Simulation summary

monoclinic Zr8Co2Rh [No. 12] by r²SCAN → net spin moment 0.00 μB/atom
rhombohedral Ni3Rh3Ga [No. 148] by r²SCAN → net spin moment 0.53 μB/atom
hexagonal Zr5Ga3 [No. 193] by r²SCAN → net spin moment 0.15 μB/atom
tetragonal Ti2AgGa [No. 123] by r²SCAN → net spin moment 0.00 μB/atom
monoclinic RbMn3FeO8 [No. 8] by r2SCAN+U → net spin moment 0.00 μB/atom
hexagonal Zr9Zn4O3 [No. 194] by r²SCAN → net spin moment 0.10 μB/atom
RbNp2Br7 [Cmmm] by r2SCAN+rVV10 → net spin moment 0.80 μB/atom
monoclinic Rb5ThO5 [No. 12] by r²SCAN → net spin moment 0.09 μB/atom
orthorhombic Y2Ni7Sn3 [No. 64] by r²SCAN → net spin moment 0.00 μB/atom
monoclinic MnAuBr6 [No. 12] by r2SCAN+U+rVV10 → net spin moment 0.00 μB/atom
orthorhombic NaMnPaS4 [No. 74] by r²SCAN → net spin moment 0.00 μB/atom
monoclinic RbPbCoCl5 [No. 15] by r2SCAN+U+rVV10 → net spin moment 0.00 μB/atom
V2Ni6Pt [C2/m] by r²SCAN → net spin moment 0.00 μB/atom
monoclinic MnFeI6 [No. 12] by r2SCAN+U+rVV10 → net spin moment 0.00 μB/atom
monoclinic CoSb2Se4 [No. 12] by r2SCAN+rVV10 → net spin moment 0.00 μB/atom
KNaPaBr6 [P-31c] by r2SCAN+rVV10 → net spin moment 0.11 μB/atom